Compound	Symmetry	Case	Functional	Remark	Formation energy (charge +1, Fermi level at VBM) [eV]
As1 Nb1 O5	P4/n	Cl dopant on an O site (Cl_O), growth environment most conducive to this defect, lattice site 2c (0.25, 0.25, 0.73)	r²SCAN with HSE06 band edges	further charges may be stable	-1.54